According to DFT-PBEsol, HfO2 (hafnia) in P21/c (laterally constrained uniaxial deformation normal to (010), baddeleyite structure, a < b < c, monoclinic angle β = 100°) (remark: not checked against measurements) has an ideal strength with lateral strains fixed at zero (first peak in true stress) of 24.2 GPa and a critical engineering strain ε_c at peak tensile stress of 8.2 %.

At the DFT-PBEsol level, a substitutional iron dopant in Ag (silver) in Fm-3m shows a m_loc (solute) of 3.0 Bohr magnetons and a difference in total spin moment between the defective and perfect supercells, M(defect) − M(perfect) of 2.9 Bohr magnetons.